Calculated properties

Calculations on a free-standing 2D crystal of Ge2Bi2Se5 (ε_biax = -0.5% in plane) with GW (G0W0 from PBEsol) yield a calculated direct band gap of 1.003 eV.

Calculations on UK2O4 (space group I4/mmm) ((100) in-plane biaxial strain of +2%) with optB86b-vdW yield a calculated direct band gap of 2.074 eV.

Calculations on Mg2Ti2Ir2InAl (space group P-4m2) (-0.5% biaxial strain in the (001) plane) with HSE yield a calculated direct band gap of 1.537 eV, a median energy of optical transitions of 3.505 eV, an elastic strain energy of -0.183 meV atom⁻¹ and a mean in-plane stress σ_∥ (positive = tensile) of -0.756 GPa.

Calculations on Zn4O3Se (space group I-42m) (fixed Zn4O3S cell) with CAM-B3LYP yield a calculated direct band gap of 4.837 eV.

Calculations on delafossite CuInO2 (space group R-3m) (+1.12% shear strain between [0001] and [11-20]) with HSE yield a calculated direct band gap of 2.647 eV, an elastic strain energy of 0.103 meV atom⁻¹ and a shear stress σ_s of 0.216 GPa.

With HSE, we obtain for Pb2Rb2PAs (space group P3m1) a calculated direct band gap of 0.959 eV.

Calculations on C3H9Br2IS (space group C2/c) (at 4 GPa) with DD-RSH-CAM yield a calculated direct band gap of 4.465 eV.

With HSE, we obtain for PdBi2BaO5 (space group P4/mbm) a calculated direct band gap of 2.781 eV and a median energy of optical transitions of 6.395 eV.